crystal & symmetry & case & functional & remark & result \\
\hline
Sc diffusion along the Rh(111)/Al-terminated α-Al2O3(0001) coincidence interface & - & lattices matched 3:1 by surface cells, in-plane rotation 30°, Al2O3 lattice strained to fit by -2.2% and -2.2% & RPBE & the same calculation in r2SCAN missed its lab check; an idealized interface; the cell's two interfaces act on each other across the thin layer & energy of the substitutional Sc above the most stable state of Sc there 0.00 eV; energy of the pair of substitutional Sc and a vacancy on Rh sites above the most stable state of Sc there 0.47 eV \\
the gas-phase ligand exchange AlF3 + Si(CH3)3(N(CH3)2) → Al(N(CH3)2)F2 + SiF(CH3)3 & - & - & ωB97X-D3(BJ) & - & reaction entropy at 298 K and 1 bar 1.9 J/(mol K); zero-point contribution to the reaction enthalpy 0.5 kJ/mol \\
zincite (ZnO) & - & antimony at the zinc position, net spin moment: 0 μB for charge +3, 1 μB for charge +2, metastable defect configuration for charge +3 & HSE06 + one-dimensional multiphonon theory & one charge is never the lowest (negative U); from an extrapolated curve; near or past the s-wave limit, so it only shows fast capture; such values missed their lab check badly, and real capture can be far faster & direct multiphonon capture cross-section at 300 K (electron capture at charge +3) 1e-12 cm²; direct multiphonon capture cross-section at 150 K (electron capture at charge +3) 1.4e-12 cm²; direct multiphonon capture cross-section at 450 K (electron capture at charge +3) 1e-12 cm²; direct multiphonon capture coefficient at 300 K (electron capture at charge +3) 2.4e-05 cm³/s; activation energy of the capture cross-section near 300 K (electron capture at charge +3) 0.00 eV \\
bare monoclinic HfO2(001) & - & F atom (in F4Mo; bonded to Mo; F-Mo 1.86 Å) of reacted MoF6 (split into F4Mo (on Hf and O) and 2 × F (on Hf)), coverage 0.95 per nm² & HSE06 ΔSCF on r²SCAN+rVV10 geometries & not checked against measurements; the surface is metastable, as it has a lower form; other products may be lower & core-level F 1s binding-energy shift (relative to F bonded to Mo in gaseous MoF6) -2.44 eV \\
wurtzite GaN & - & defect pair of cadmium at the gallium position and sulfur at the nitrogen position, charge +1, spin 1/2, about C1 symmetry, nucleus: Ga with 4 N at 1.93 to 1.95 Å, 1.95 Å from the atom with the most spin, the higher in isotropic coupling's size of 2 such & HSE06 & the isotropic part lacks core polarization & principal ⁶⁹Ga hyperfine value (smallest in size) -91.1 MHz; principal ⁶⁹Ga hyperfine value (middle in size) -96.5 MHz; principal ⁶⁹Ga hyperfine value (largest in size) -97.7 MHz \\
ferroelectric LiNbO3 & R3c & cobalt at the niobium position & r²SCAN with HSE06 band edges & less sure for a partly filled d or f shell; the host's gap is unsure; this method missed its lab check & transition level above valence band (+3/+1) 1.30 eV; transition level below conduction band (+3/+1) 3.73 eV \\
Pbca ZrO2 doped with 6.25% La on the cation sublattice, with 1.56% charge-compensating plus 3.12% uncompensated vacancies on the O sublattice & - & no applied stress, one SQS realization with cell contents Zr30La2O61 & r²SCAN+rVV10 & not checked against measurements & shortest edge of the pseudocubic cell 5.048 Å; middle edge of the pseudocubic cell 5.113 Å; longest edge of the pseudocubic cell 5.286 Å \\
CO2* → CO* + O* on the Al-terminated NiAl(100) surface & - & - & RPBE//rev-vdW-DF2 & - & activation barrier from the adsorbed reactant 0.68 eV; energy of the transition state relative to the gas-phase reactant -0.64 eV \\
reaction NH* → H* + N* on Al/Co-terminated CoAl(110) precovered with 14.3 Al per nm² & - & periodic surface cell of 0.91 square nanometres & harmonic transition-state theory on optB88-vdW//rev-vdW-DF2 & the same calculation in rev-vdW-DF2 missed its lab check on clean surfaces' barriers & log10 of the forward rate constant in s⁻¹ (200 °C) -3.4; log10 of the forward rate constant in s⁻¹ (300 °C) -0.5; log10 of the forward rate constant in s⁻¹ (400 °C) 1.6 \\
Ge & Fd-3m & ordered alloy formed by replacing 1 out of every 16 Ge atoms with Se, charge-neutral Ge15Se cell with F-43m symmetry & r2SCAN & good to about 1 Å³ & volume change per Se atom (from the pure host) 11.7 Å³ \\
polar orthorhombic (Pca21) ZrO2 with Ba on 6.25% of the cation sites and Nb on 12.5% of the cation sites & - & stress-free, one quasi-random Zr26Nb4Ba2O64 cell, uniform polarization reversal with the polar and spacer layers swapping roles & LDA & the same calculation in r2SCAN+rVV10 missed its lab check; real films switch at far lower fields & intrinsic coercive field from the path's steepest slope (forward) 11.2 MV/cm; intrinsic coercive field from the path's steepest slope (backward) 8.2 MV/cm \\
Sn in bcc Mo (lattice diffusion) & - & - & r2SCAN & this method missed its lab check & energy of the substitutional Sn above the most stable state of Sn there 0.00 eV; energy of the pair of substitutional Sn and a vacancy on Mo sites above the most stable state of Sn there 2.40 eV \\
amorphous multicomponent oxide with In, Ga and Zn cations in a mole ratio of 5:1:6 & - & Zn atom (bonded to 4 O; 3.08 Å from the defect) at interstitial H (charge +1; as a hydroxyl; nearest metals In at 2.6 Å, Zn at 2.7 Å, In at 2.8 Å, In at 2.8 Å and Ga at 2.9 Å) & r2SCAN & not checked against measurements; a learned potential made the glass; without the cell's charged background, about 0.2 eV higher per unit of positive charge; with the core hole its sign may differ & initial-state Zn 1s binding-energy shift (relative to its element's mean in the defect-free film) -0.18 eV; initial-state Zn 1s binding-energy shift (relative to the same atom without the defect) -0.09 eV \\
Al(acac)(CH3)2 adsorbed on Rh(100) & - & acac: acetylacetonate & rev-vdW-DF2 & - & zero-point energy change on adsorption -0.06 eV; net Bader charge on the adsorbate -0.48 e; work function change on adsorption (one adsorbate per 1.82 nm²) -0.50 eV; highest harmonic wavenumber of the adsorbate 3062 cm-1 \\
hexagonal La2O3 & - & defect pair of silicon at the lanthanum position and hydrogen in an interstitial position, charge +2, C1 but nearly Cs symmetry, atom: the defect's Si, with 4 O as neighbours & r2SCAN & may depend on the cell's size and k-points & on-site force constant (stiffest axis, with all other atoms held) 44.7 eV/Å²; on-site force constant (middle axis, with all other atoms held) 41.8 eV/Å²; on-site force constant (softest axis, with all other atoms held) 35.8 eV/Å² \\
monoclinic ZrO2 & P21/c & Cl on O's site next to a vacancy of Zr, charge -1, at a 3-fold site of O, C1 symmetry, atom: the defect's Cl, with 1 O and 2 Zr as neighbours & HSE06 at r²SCAN's lattice & - & single-atom (Einstein) wavenumber (stiffest axis, with all other atoms held) 469 cm-1 \\
SiH2Cl2(ad) → SiH2Cl(ad) + Cl(ad) on Co/Si-terminated CoSi(100) precovered with CO at 3.4 × 10¹⁴ cm⁻² & - & periodic surface cell of 1.17 square nanometres & r²SCAN+rVV10//rev-vdW-DF2 & the same calculation in rev-vdW-DF2 missed its lab check on clean surfaces' barriers; the barrier may be too high, as the path starts above the reactants' lowest state; the slab's lower magnetic state isn't used & activation barrier from the adsorbed reactant 0.63 eV; reverse activation barrier from the separately adsorbed products 0.99 eV; energy of the transition state relative to the gas-phase reactant -1.35 eV \\
polar orthorhombic ZrO2 (space group Pca2_1) with 6.25% of the cations replaced by La and 6.25% by Nb & - & (001) thin film, in-plane biaxial strain -2%, one Zr28La2Nb2O64 quasirandom supercell, homogeneous ferroelectric switching along the polar/spacer layer-exchange path & r2SCAN & the same calculation in r2SCAN+rVV10 missed its lab check; real films switch at far lower fields & intrinsic coercive field from the path's steepest slope (forward) 7.4 MV/cm; intrinsic coercive field from the path's steepest slope (backward) 8.4 MV/cm \\
solid Fe(C10H16N)2 (C10H16N has SMILES CC(C)(C)NCc1ccc[cH-]1) & - & molecular solid, SG P21, 2 f.u./primitive cell & rev-vdW-DF2 & this method missed its lab check on differences between like compounds; this functional's sublimation energies depend on the pseudopotentials & static sublimation energy (no vibrations) 135.6 kJ/mol; sublimation enthalpy at 298 K (estimated as the static energy minus 2RT) 130.7 kJ/mol; energy to separate the crystal into unrelaxed molecules 142.2 kJ/mol; energy change of a free molecule on relaxing from its shape in the crystal -6.6 kJ/mol \\
Al2O3-on-GaN heterostructure with (0001) substrate orientation & - & N atom (bonded to 3 Ga at 1.84 to 1.85 Å; 2.2 Å from the defect's centre; 6.3 Å into the GaN from the interface at the N face (000-1) of GaN) at a Ga vacancy (charge -2; spin moment 1 μB; 4.2 Å into the GaN from the interface at the N face (000-1) of GaN) in a stack & HSE06 & one small model of the interface; the glass has partly ordered & intrinsic-atomic-orbital (IAO) charge of N (ground state) -0.91 e \\
4H-SiC & - & defect pair of arsenic at the silicon position and titanium at the silicon position, 4H phase, S = 1/2 center at the Si h site and Si k site, net charge 0 e, local symmetry close to Cs & r²SCAN on HSE06 geometries & - & net spin on all the As atoms 0.03 electrons; net spin on all the C atoms 0.12 electrons; net spin on all the Si atoms 0.12 electrons; net spin on all the Ti atoms 0.73 electrons \\
hydroxylated anatase TiO2(001), with 4.7 terminal OH per nm² & - & reaction O-H* + TiBr4 → O-TiBr3* + HBr (first ligand exchange), 1.28 nm² cell & RPBE//r²SCAN+rVV10 & not checked against measurements; other bonds change too & adsorption energy before reaction (negative if bound) 0.45 eV \\
gaseous CuCp(C2H4) & - & name: (cyclopentadienyl)(ethylene)copper & CCSD(T)//ωB97X-D3(BJ) & not checked against measurements; the ion is at best metastable & anion vertical detachment energy (the anion is rearranged) 0.67 eV \\
polar orthorhombic (Pca21) HfO2 with Lu on 6.25% of the cation sites and compensating vacancies on 1.56% of the O sites & - & (111) film at -2% biaxial strain, one quasi-random Hf30Lu2O63 cell, uniform polarization reversal with oxygen crossing the cation planes, through Pbcm & HSE06 on r²SCAN+rVV10 geometries & - & calculated band gap (at the transition state) 4.49 eV \\
O vacancy defect near the interface of an amorphous SiO2 film with a β-Ga2O3(-201) substrate & - & 6.1 Å into the β-Ga2O3 from interface 1, total charge 0, reaction: the O vacancy + H2 → 2 H on its cations & RPBE & one path at one site in one model; the H2 is bound to the site; not checked against measurements & energy of the transition state relative to the neutral site alone and H2 in the gas 2.30 eV; energy of the final state relative to the neutral site alone and H2 in the gas 1.13 eV \\
gaseous Co(tmeda) & - & name: (tetramethylethylenediamine)cobalt & G0W0@ωB97X-D3(BJ)//ωB97X-D3(BJ) & not checked against measurements; a ground state's spin is unsure & binding energy of occupied level 13 (counted from the highest, with levels of like energy grouped) 12.8 eV; binding energy of occupied level 14 (counted from the highest, with levels of like energy grouped) 13.4 eV; binding energy of occupied level 15 (counted from the highest, with levels of like energy grouped) 13.6 eV; binding energy of occupied level 16 (counted from the highest, with levels of like energy grouped) 13.9 eV; binding energy of occupied level 17 (counted from the highest, with levels of like energy grouped) 14.5 eV; binding energy of occupied level 18 (counted from the highest, with levels of like energy grouped) 14.7 eV \\
β-Ga2O3 & - & defect pair of titanium at the gallium position and interstitial oxygen, charge 0, spin 1/2, on the Ga site with 6 O at a mean 2.00 Å, about C1 symmetry, nucleus: O with 3 Ga at 1.84 to 1.93 Å, 2.24 Å from the atom with the most spin & r²SCAN on HSE06 geometries & this charge is never the stable one; in a test radical the isotropic part was over 25% off the all-electron value & isotropic ¹⁷O hyperfine coupling a -35.7 MHz; axial ¹⁷O hyperfine coupling b (A∥ = a + 2b) -18.9 MHz \\
beta-Si3N4 & - & gallium at the silicon position, net charge -1 e & r²SCAN + T-matrix & not checked against measurements; the defect's scattering is probably a little low; a charged defect's resonance can depend on the cell's size; this method makes the pure crystal's conductivity far too high & lowest resonant phonon-scattering frequency (sharp or broad, from the scattering phase shifts) 5.2 THz \\
subsurface H interstitial in Ru(10-10) & - & energetically most favourable site 2.15–4.3 Å into the slab, at 1.4 H atoms per square nanometre & rev-vdW-DF2 & - & absorption energy (H taken from gaseous ½ H2, negative if exothermic) 0.39 eV \\
HfSi(210) surface reaction SiHBr3* → SiBr3* + H* (Si-terminated slab, cell edges b < c < a) & - & - & RPBE//rev-vdW-DF2 & it probably has a faster way to split & activation barrier from the adsorbed reactant 0.00 eV; energy of the transition state relative to the gas-phase reactant -0.77 eV \\
solid La(ptac)3(bipy) & - & molecular solid in P-1, primitive cell of 2 formula units, assumed to pack like the corresponding cerium compound & PBE0-D4//rev-vdW-DF2 & the same calculation in rev-vdW-DF2 missed its lab check on differences between like compounds & static sublimation energy (no vibrations) 189.0 kJ/mol; sublimation enthalpy at 298 K (estimated as the static energy minus 2RT) 184.0 kJ/mol; D4 dispersion part of the static sublimation energy 187.8 kJ/mol \\
alpha-Al2O3 & R-3c & defect pair of gallium at the aluminum position and an aluminum monovacancy, charge -1, spin 1, about C1 symmetry, nucleus: Al with 6 O at 1.83 to 1.96 Å, 1.87 Å from the atom with the most spin & DD-PBE0 on HSE06 geometries & - & quadrupole coupling eQVzz/h of ²⁷Al -2.12 MHz; net spin on the atom (in its Voronoi cell) -0.007 electrons \\